First-principles data

With DFT-r2SCAN, we obtain for HgZn3S4 in Pm a shortest Zn–X distance (X in the first shell) of 2.301 Å and a maximum first-shell bond length around zinc of 2.372 Å.
Calculations on Zn2SnGeN4 in Pc with DFT-PBE yield a shortest Zn–X distance (X in the first shell) of 2.030 Å and a maximum first-shell bond length around zinc of 2.126 Å.